Simulation summary

- Si-I, Ta at an interstitial site (Taᵢ), charge +2, spin 3/2, about Td symmetry, nucleus: Si with 4 Si at 2.35 to 2.36 Å, 4.54 Å from the atom with the most spin, mean of 12 alike: DFT-HSE06 (remark: sensitive to the k-mesh; the isotropic part lacks core polarization) ²⁹Si A-tensor principal component of least magnitude -1.64 MHz, ²⁹Si principal hyperfine coupling constant (intermediate in magnitude) -1.88 MHz, silicon-29 hyperfine interaction along the principal axis of strongest coupling -2.08 MHz